DFT results

Compound, Case, Theory, Remark, Result
amorphous In-Ga mixed oxide with a molar In-to-Ga ratio of 3:1, "O atom (bonded to 4 In; 3.44 Å from the defect) at an O vacancy (charge 0; the missing O was bonded to 4 In; nearest metals In at 1.7 Å, In at 2.3 Å, In at 2.6 Å, In at 2.7 Å and Ga at 2.9 Å)", LAK on r2SCAN geometries, such values missed their lab check; a learned potential made the glass; it may ionize in a larger cell, ¹⁷O quadrupole coupling constant (C_Q) -2.77 MHz
amorphous In-Zn mixed oxide with a molar In-to-Zn ratio of 1:5, "O atom (bonded to 1 In and 3 Zn at 1.94 to 2.18 Å), defect-free, quenched sample 5", DFT (r2SCAN), such values missed their lab check; a learned potential made the glass, ¹⁷O quadrupole coupling constant (C_Q) 1.70 MHz; asymmetry η_Q of the quadrupole coupling tensor 0.77
a-In–Ga–Zn–O with cation ratio In:Ga:Zn = 1:3:6, "O atom (bonded to 3 Ga; 3.15 Å from the defect) at an O vacancy (charge 0; the missing O was bonded to 1 Ga and 3 Zn; nearest metals Ga at 1.6 Å, Zn at 1.6 Å, Zn at 2.1 Å, Zn at 2.4 Å and Ga at 3.4 Å)", HSE06 on r2SCAN geometries, such values missed their lab check; a learned potential made the glass, ¹⁷O quadrupole coupling constant (C_Q) 4.61 MHz
a-In–Ga–Zn–O with cation ratio In:Ga:Zn = 10:1:1, "O atom (bonded to 3 In; 2.57 Å from the defect) at an O vacancy holding two H (charge 0; as two H on metals; the missing O was bonded to 3 In and 1 Ga; nearest metals Ga at 1.8 Å, In at 2.3 Å, In at 2.4 Å, In at 2.5 Å and In at 3.6 Å)", HSE06 on r2SCAN geometries, such values missed their lab check; a learned potential made the glass; includes a lasting rearrangement of the glass, ¹⁷O quadrupole coupling constant (C_Q) 5.06 MHz
In₂O₃ (amorphous), "O atom (bonded to 4 In; 3.41 Å from the defect) at an O vacancy (charge +2; the missing O was bonded to 3 In; nearest metals In at 2.2 Å, In at 2.4 Å, In at 2.6 Å, In at 3.0 Å and In at 3.4 Å)", LAK on r2SCAN geometries, such values missed their lab check; a learned potential made the glass, ¹⁷O quadrupole coupling constant (C_Q) -2.42 MHz
Ga₂O₃ (amorphous), "O atom (bonded to 3 Ga; 3.54 Å from the defect) at interstitial H (charge +1; as a hydroxyl; nearest metals Ga at 2.3 Å, Ga at 2.4 Å, Ga at 2.4 Å, Ga at 2.5 Å and Ga at 2.9 Å)", DFT (r2SCAN), such values missed their lab check; a learned potential made the glass, ¹⁷O quadrupole coupling constant (C_Q) 6.45 MHz; asymmetry η_Q of the quadrupole coupling tensor 0.14
amorphous In-Zn mixed oxide with a molar In-to-Zn ratio of 1:2, "O atom (bonded to 1 In and 3 Zn; 3.19 Å from the defect) at interstitial H (charge -1; as a hydroxyl; nearest metals Zn at 2.4 Å, Zn at 2.5 Å, In at 2.9 Å, Zn at 3.0 Å and In at 3.1 Å)", HSE06 on r2SCAN geometries, "such values missed their lab check; a learned potential made the glass; it may ionize in a larger cell; metals trap two of the electrons, and in HSE06 such forms are almost never as stable as charge +1; includes a lasting rearrangement of the glass", ¹⁷O quadrupole coupling constant (C_Q) -2.71 MHz
amorphous Ga-Zn mixed oxide with a molar Ga-to-Zn ratio of 1:5, "O atom (bonded to 4 Zn; 3.11 Å from the defect) at an O vacancy (charge +2; the missing O was bonded to 4 Zn; nearest metals Zn at 2.0 Å, Zn at 2.2 Å, Zn at 2.6 Å, Zn at 2.9 Å and Zn at 3.3 Å)", LAK on r2SCAN geometries, such values missed their lab check; a learned potential made the glass, ¹⁷O quadrupole coupling constant (C_Q) -2.35 MHz
amorphous In-Zn mixed oxide with a molar In-to-Zn ratio of 5:1, "O atom (bonded to 3 In and 1 Zn at 2.11 to 2.20 Å), defect-free, quenched sample 4", HSE06 on r2SCAN geometries, such values missed their lab check; a learned potential made the glass, ¹⁷O quadrupole coupling constant (C_Q) 2.38 MHz
a-In–Ga–Zn–O with cation ratio In:Ga:Zn = 2:3:1, "O atom (bonded to 2 Ga and 2 Zn; 3.40 Å from the defect) at an O vacancy (charge +2; the missing O was bonded to 2 In and 2 Zn; nearest metals In at 1.8 Å, Zn at 2.0 Å, Zn at 2.3 Å, In at 3.0 Å and Ga at 3.3 Å)", LAK on r2SCAN geometries, such values missed their lab check; a learned potential made the glass, ¹⁷O quadrupole coupling constant (C_Q) 2.83 MHz
amorphous In-Zn mixed oxide with a molar In-to-Zn ratio of 1:3, "O atom (bonded to 2 In and 2 Zn; 3.10 Å from the defect) at interstitial H (charge +1; as a hydroxyl; nearest metals Zn at 2.3 Å, Zn at 2.5 Å, In at 2.8 Å, In at 2.8 Å and In at 3.0 Å)", HSE06 on r2SCAN geometries, such values missed their lab check; a learned potential made the glass; includes a lasting rearrangement of the glass, ¹⁷O quadrupole coupling constant (C_Q) 3.59 MHz
a-In–Ga–Zn–O with cation ratio In:Ga:Zn = 2:1:3, "O atom (bonded to 1 In and 3 Zn; 3.13 Å from the defect) at an O vacancy holding one H (charge -1; as H on metal; the missing O was bonded to 2 In and 2 Zn; nearest metals Zn at 1.8 Å, Zn at 1.9 Å, In at 2.4 Å, In at 3.1 Å and Zn at 3.5 Å)", LAK on r2SCAN geometries, "such values missed their lab check; a learned potential made the glass; the structure isn't a minimum in HSE06; it may ionize in a larger cell; metals trap two of the electrons, and in HSE06 such forms are almost never as stable as charge +1", ¹⁷O quadrupole coupling constant (C_Q) -1.71 MHz
amorphous Ga-Zn oxide (Ga:Zn = 2:1), "O atom (bonded to 3 Ga; 3.17 Å from the defect) at an O vacancy (charge +2; the missing O was bonded to 2 Ga and 1 Zn; nearest metals Ga at 2.0 Å, Ga at 2.4 Å, Zn at 2.9 Å, Ga at 3.0 Å and Zn at 3.7 Å)", HSE06 on r2SCAN geometries, such values missed their lab check; a learned potential made the glass; includes a lasting rearrangement of the glass, ¹⁷O quadrupole coupling constant (C_Q) 5.17 MHz
a-In–Ga–Zn–O with cation ratio In:Ga:Zn = 1:2:1, "O atom (bonded to 1 In and 3 Ga; to 1 In and 2 Ga without the defect; 2.55 Å from the defect) at an O vacancy holding two H (charge +2; as one H on metal and a hydroxyl; the missing O was bonded to 1 In, 1 Ga and 1 Zn; nearest metals Zn at 1.9 Å, Ga at 2.1 Å, In at 2.9 Å, Ga at 3.3 Å and Ga at 3.3 Å)", HSE06 on r2SCAN geometries, such values missed their lab check; a learned potential made the glass, ¹⁷O quadrupole coupling constant (C_Q) 3.63 MHz
amorphous In-Ga oxide (In:Ga = 2:1), "O atom (bonded to 4 In; to 4 In and 1 Ga without the defect; 3.59 Å from the defect) at interstitial H (charge +1; as a hydroxyl; nearest metals In at 2.5 Å, In at 2.5 Å, In at 2.6 Å, In at 2.9 Å and Ga at 3.0 Å)", HSE06 on r2SCAN geometries, "such values missed their lab check; a learned potential made the glass; the sign means little, as η is near 1", ¹⁷O quadrupole coupling constant (C_Q) 1.77 MHz
a-In–Ga–Zn–O with cation ratio In:Ga:Zn = 1:1:4, "O atom (bonded to 1 In and 3 Zn at 1.95 to 2.48 Å), defect-free, quenched sample 6", HSE06 on r2SCAN geometries, such values missed their lab check; a learned potential made the glass, ¹⁷O quadrupole coupling constant (C_Q) -1.77 MHz
amorphous In-Ga mixed oxide with a molar In-to-Ga ratio of 1:1, "O atom (bonded to 1 In and 2 Ga at 1.88 to 2.17 Å), defect-free, quenched sample 6", DFT (r2SCAN), such values missed their lab check; a learned potential made the glass, ¹⁷O quadrupole coupling constant (C_Q) 3.07 MHz; asymmetry η_Q of the quadrupole coupling tensor 0.76
amorphous Ga-Zn mixed oxide with a molar Ga-to-Zn ratio of 1:2, "O atom (bonded to 1 Ga and 3 Zn at 1.90 to 2.12 Å), defect-free, quenched sample 6", HSE06 on r2SCAN geometries, "such values missed their lab check; a learned potential made the glass; the sign means little, as η is near 1", ¹⁷O quadrupole coupling constant (C_Q) -2.86 MHz
a-In–Ga–Zn–O with cation ratio In:Ga:Zn = 3:1:1, "O atom (bonded to 3 In and 1 Zn; 3.29 Å from the defect) at an O vacancy (charge 0; the missing O was bonded to 2 In and 1 Ga; nearest metals In at 1.6 Å, Ga at 1.7 Å, In at 2.2 Å, In at 3.1 Å and Zn at 3.5 Å)", DFT (r2SCAN), such values missed their lab check; a learned potential made the glass, ¹⁷O quadrupole coupling constant (C_Q) -1.67 MHz; asymmetry η_Q of the quadrupole coupling tensor 0.37
a-In–Ga–Zn–O with cation ratio In:Ga:Zn = 1:4:1, "O atom (bonded to 1 In and 2 Ga; 2.96 Å from the defect) (the higher in coupling of 2 such) at an O vacancy (charge +2; the missing O was bonded to 1 In, 2 Ga and 1 Zn; nearest metals In at 2.4 Å, Ga at 2.5 Å, Zn at 2.7 Å, Ga at 2.8 Å and Zn at 3.2 Å)", HSE06 on r2SCAN geometries, such values missed their lab check; a learned potential made the glass; includes a lasting rearrangement of the glass, ¹⁷O quadrupole coupling constant (C_Q) 6.53 MHz
a-In–Ga–Zn–O with cation ratio In:Ga:Zn = 3:2:1, "O atom (bonded to 1 In, 1 Ga and 2 Zn; 3.70 Å from the defect) at interstitial H (charge -1; as a hydroxyl; nearest metals Ga at 2.5 Å, In at 2.6 Å, Zn at 2.6 Å, Zn at 3.0 Å and In at 3.1 Å)", LAK on r2SCAN geometries, "such values missed their lab check; a learned potential made the glass; it may ionize in a larger cell; metals trap two of the electrons, and in HSE06 such forms are almost never as stable as charge +1; includes a lasting rearrangement of the glass", ¹⁷O quadrupole coupling constant (C_Q) 2.35 MHz
amorphous Ga-Zn oxide (Ga:Zn = 1:1), "O atom (bonded to 2 Ga and 1 Zn at 1.85 to 1.91 Å), defect-free, quenched sample 4", HSE06 on r2SCAN geometries, such values missed their lab check; a learned potential made the glass, ¹⁷O quadrupole coupling constant (C_Q) 5.65 MHz
amorphous In-Ga-Zn oxide (In:Ga:Zn = 2:1:2), "O atom (bonded to 3 In and 1 Zn; 3.34 Å from the defect) at interstitial H (charge +1; as a hydroxyl; nearest metals Zn at 2.5 Å, In at 2.7 Å, Zn at 2.7 Å, In at 2.8 Å and In at 3.5 Å)", HSE06 on r2SCAN geometries, such values missed their lab check; a learned potential made the glass; includes a lasting rearrangement of the glass, ¹⁷O quadrupole coupling constant (C_Q) -2.50 MHz
amorphous In-Ga mixed oxide with a molar In-to-Ga ratio of 1:2, "O atom (bonded to 1 In and 2 Ga; 3.53 Å from the defect) at an O vacancy (charge +2; the missing O was bonded to 1 In and 2 Ga; nearest metals Ga at 2.0 Å, Ga at 2.3 Å, In at 2.5 Å, Ga at 2.9 Å and Ga at 3.1 Å)", HSE06 on r2SCAN geometries, such values missed their lab check; a learned potential made the glass, ¹⁷O quadrupole coupling constant (C_Q) 4.64 MHz